Calculated properties

- Cu2PdPtSc4 (No. 166): r2SCAN meta-GGA main component V_zz of the EFG tensor at Pt 1.16 ×10²¹ V/m², Pt-site field-gradient asymmetry parameter 0.00
- AuYZn (No. 62): r2SCAN meta-GGA main component V_zz of the EFG tensor at Au 31.2 ×10²¹ V/m², Au-site field-gradient asymmetry parameter 0.24, modulus of the gold nuclear quadrupole coupling e²Qq/h 412 MHz, highest nuclear quadrupole resonance frequency of gold 208 MHz
- Ag2Br8OsRb (No. 2): r²SCAN+rVV10 main component V_zz of the EFG tensor at Os 15.6 ×10²¹ V/m², Os-site field-gradient asymmetry parameter 0.09, modulus of the osmium nuclear quadrupole coupling e²Qq/h 325 MHz, highest nuclear quadrupole resonance frequency of osmium 163 MHz
- Ir2RuTi3 (No. 123): r2SCAN meta-GGA main component V_zz of the EFG tensor at Ir -1.18 ×10²¹ V/m², Ir-site field-gradient asymmetry parameter 0.00
- Ge4IrPt3Sr2 (No. 115): r2SCAN meta-GGA main component V_zz of the EFG tensor at Ir -5.17 ×10²¹ V/m², Ir-site field-gradient asymmetry parameter 0.00
- F7IrRb3 (No. 8): r2SCAN meta-GGA main component V_zz of the EFG tensor at Ir -40.9 ×10²¹ V/m², Ir-site field-gradient asymmetry parameter 0.10, modulus of the iridium nuclear quadrupole coupling e²Qq/h 806 MHz, highest nuclear quadrupole resonance frequency of iridium 404 MHz
- AuPtW (No. 129): r2SCAN meta-GGA main component V_zz of the EFG tensor at W -3.42 ×10²¹ V/m², main component V_zz of the EFG tensor at Pt 1.24 ×10²¹ V/m², Pt-site field-gradient asymmetry parameter 0.00, main component V_zz of the EFG tensor at Au 6.81 ×10²¹ V/m², Au-site field-gradient asymmetry parameter 0.00
- In2IrLa6Rh (No. 148): r2SCAN meta-GGA main component V_zz of the EFG tensor at Ir 6.11 ×10²¹ V/m², Ir-site field-gradient asymmetry parameter 0.00, modulus of the iridium nuclear quadrupole coupling e²Qq/h 121 MHz, highest nuclear quadrupole resonance frequency of iridium 60.3 MHz